{"formula": "Au3InSb2", "sg": "Cmcm", "xc": "r2SCAN", "DOS near E_F (about ±0.4 eV) [states/eV per atom]": 0.357}